Within PET-OMat-S (machine-learned potential), AlGa$_{2}$N$_{3}$ (#156) is found to have a volume of 11 Å³ per atom.